At the DFT-r2SCAN level, RbAg5Se3 in P4/nbm shows a shear modulus of 11 GPa and a Young's modulus of 31 GPa.